Calculated properties

Pd2W (Immm) by EAM (force field) => lowest optical phonon at the zone centre (negative if imaginary) 83.17 cm⁻¹
La4O9Y2 (P3m1) by PET-OMAD-S (machine-learned potential) => lowest optical phonon at the zone centre (negative if imaginary) -33.64 cm⁻¹
double perovskite La2LiNbO6, (001) biaxial strain, ε = -0.5% by DFT (r2SCAN) => lowest optical phonon at the zone centre (negative if imaginary) 72.06 cm⁻¹, mean electronic relative permittivity 4.600, long-wavelength refractive index (mean over directions) 2.145
CaMnSe2 (R-3m) by DFT-PBEsol (remark: not the ground state) => lowest optical phonon at the zone centre (negative if imaginary) 109.8 cm⁻¹